Simulation summary

According to r2SCAN on r2SCAN+rVV10 geometries, a surface Co atom (bonded to 7 Si, and to Al of the adsorbate; 0.6 Å below the adsorbate-free surface's top heavy atom) beside intact adsorbed AlMeCl2 on bare CoSi2(111), ending in a Si-Co-Si trilayer (coverage 0.91 per nm²) (remark: at best metastable, as a reacted form is lower) has a Bader charge of Co (ground state) of -1.58 e and a Bader charge of Co (with the core hole, counting its charge) of -1.24 e.

According to r2SCAN on r2SCAN+rVV10 geometries, a Co atom (in C6H5CoO; bonded to 6 C, and to 2 Pt of the surface) of the adsorbed product of the step CoCp(CO)2 → Co(C5H5)(CO)* + CO* on clean Pt(111) surface (coverage = 0.94/nm2) (remark: not fully relaxed in its magnetic state; the product may have lower forms) has a Bader charge of Co (ground state) of 0.63 e, a Bader charge of Co (with the core hole, counting its charge) of 0.46 e and an adsorbate's gain of Bader electrons with the core hole (which overstates the charge transfer) of 1.10.

At the r2SCAN level, an excess Co atom in non-crystalline GeS2 (in the 0 charge state, mean over the most stable site of each cell) (remark: a learned potential made the glass; the guest binds to a flaw of the glass in some cells) shows a Bader charge of Co of 0.78 e and a net spin moment of 2 μB.

At the r2SCAN on r2SCAN+rVV10 geometries level, a surface Co atom (bonded to 9 Co, and to Si of the adsorbate; level with the adsorbate-free surface's top heavy atom) beside the adsorbed product of the step SiCl4 → SiCl3* + Cl* on clean Co(0001) surface (coverage = 1.19/nm2) (remark: the product may have lower forms) shows a Bader charge of Co (ground state) of -0.30 e, a Bader charge of Co (with the core hole, counting its charge) of -0.32 e, a local spin moment of Co (ground state) of 1.42 μB and a local spin moment of Co (with the core hole) of 0.32 μB.

According to r2SCAN, an excess Co atom in non-crystalline TeO2 (in the -1 charge state, mean over the most stable site of each cell) (remark: a learned potential made the glass; charge or spin leaves the guest in some cells) has a Bader charge of Co of 1.30 e and a net spin moment of 2 μB.

At the r2SCAN on r2SCAN+rVV10 geometries level, a Co atom (in C6H5CoO; bonded to 6 C, and to 2 Ni of the surface) of the adsorbed product of the step CoCp(CO)2 → Co(C5H5)(CO)* + CO* on clean Ni(111) surface (coverage = 1.20/nm2) (remark: the product may have lower forms) shows a Bader charge of Co (ground state) of 0.51 e, a Bader charge of Co (with the core hole, counting its charge) of 0.36 e, a local spin moment of Co (ground state) of 0.65 μB, a local spin moment of Co (with the core hole) of 0.22 μB and an adsorbate's gain of Bader electrons with the core hole (which overstates the charge transfer) of 1.03.